{"formula": "B3N2P", "sg": "C222", "case": "at 6 GPa", "xc": "LC-ωPBE", "theoretical lowest direct band-gap energy E_dir [eV]": 7.474}
{"formula": "ordered Mg0.5Hg0.5Te", "sg": "I-42d", "case": "at 3 GPa", "xc": "PBEsol", "theoretical lowest direct band-gap energy E_dir [eV]": 1.009}